Calculated properties

crystal  symmetry  case  theory  electron affinity [eV]  lab value
KAuCl4  I4/mcm  (100) surface, 10.6 Å film  PW91  5.55  -
ordered Hf0.75Zr0.25S0.25Se1.75  Cm  two-dimensional (2D) nanosheet, 1L  PBE+D3(BJ)  5.07  -
ferroelectric orthorhombic zirconium dioxide(100) surface  -  7.9 Å thick  optB88-vdW  3.79  ZrO2 (phase not stated): electron affinity = 2.4 eV
tantala(010) surface  Cmmm  6.5 Å thick  r2SCAN  3.50  Ta2O5 (phase not stated): electron affinity = 3.2 eV